{"compound": "α-AlF3(01-12), five-coordinated site", "system": "top Al atom (originally bonded to 5 F) carrying 1 en (en = ethylenediamine), 1.92 nm² supercell", "method": "r²SCAN+rVV10", "Bader charge of the Al atom [e]": 2.64, "total Bader charge of the ligands [e]": 0.13, "outward displacement of the Al atom [Å]": 0.21, "length of the Al atom's shortest bond to the surface [Å]": 1.76, "number of the Al atom's remaining bonds to the surface": 5}
{"compound": "fluorinated (0001)-oriented alpha-phase Al2O3, fluorine areal density 15.3×10¹⁴ cm⁻²", "system": "top Al atom (originally bonded to 3 O and 3 F) carrying 2 acac (the surface has 2 F fewer), 1.37 nm² supercell", "method": "r²SCAN+rVV10", "remark": "a state may be metastable", "Bader charge of the Al atom [e]": 2.61, "total Bader charge of the ligands [e]": -1.66, "outward displacement of the Al atom [Å]": 2.77, "length of the Al atom's shortest bond to the surface [Å]": 1.76, "number of the Al atom's remaining bonds to the surface": 1}